Simulation summary

At the r2SCAN meta-GGA level, Ag5Au2Ge (space group Pbam) shows an electric field gradient Vzz at Au of -4.68 ×10²¹ V/m², an asymmetry parameter of the electric field gradient at Au of 0.24, an abs(CQ) for Au of 61.9 MHz and a highest nuclear quadrupole resonance frequency of gold of 31.3 MHz.
At the r2SCAN meta-GGA level, LaIrGeSi2 (space group I4mm, No. 107) shows an electric field gradient Vzz at Ir of -6.64 ×10²¹ V/m² and an asymmetry parameter of the electric field gradient at Ir of 0.00.